DFT results

Crystal; Space group; System; Method; Shortest interatomic distance to H at the core in charge state +1 [Å]; Löwdin Q(H), core site, charge state +1 [e]; Distance r from the core center, most stable site, charge state +1 [Å]; Excess Voronoi volume of its most stable site in the clean dislocation core, for charge state +1 [%]
SiC; F-43m; interstitial H at the Si core of the 90° Shockley partial, Burgers vector 1/6⟨112⟩, line along ⟨110⟩, glide plane (111), core structure: glide set, with the double-period reconstruction, one defect per 12.3 Å of line; r²SCAN; 1.49; -0.13; 1.6; 3.5